[BEEF-vdW] In4GaSb5 in I-4: formation energy per atom = -0.12 eV/atom
[r²SCAN+D4] LiBaSF in P4/nmm: formation energy per atom = -2.81 eV/atom
[HSE06] SrAu4Ag in F-43m (remark: doubtful: it includes the strain energy of another functional's geometry): formation energy per atom = -0.40 eV/atom
[PBEsol] MgLa2ZrO6 in R-3: formation energy per atom = -3.36 eV/atom
[PBEsol] TiCu4Al in F-43m: formation energy per atom = -0.13 eV/atom
[r²SCAN+D3(BJ)] Ag2PbCdCl6 in R3 (remark: doubtful: it includes the strain energy of another functional's geometry): formation energy per atom = -1.08 eV/atom
[r²SCAN] Zr6Al3CN2 in C2/m: formation energy per atom = -1.04 eV/atom
[rev-vdW-DF2] TiPd2Zn in I4/mmm (remark: doubtful: it includes the strain energy of another functional's geometry): formation energy per atom = -0.62 eV/atom
[PBEsol] YbIn2Sb2 in P-3m1: formation energy per atom = -0.27 eV/atom
[optB88-vdW] Sr2MgB2S6 in C2/m (remark: doubtful: it includes the strain energy of another functional's geometry): formation energy per atom = -1.43 eV/atom
[BEEF-vdW] Lu2PtAl3 in R-3m: formation energy per atom = -0.76 eV/atom
[r²SCAN+D3(BJ)] InAl3S4 in P63mc: formation energy per atom = -0.97 eV/atom